{"formula": "ScZrCH", "sg": "P3m1", "xc": "BEEF-vdW", "magnetic moment [μB/atom]": 0.19}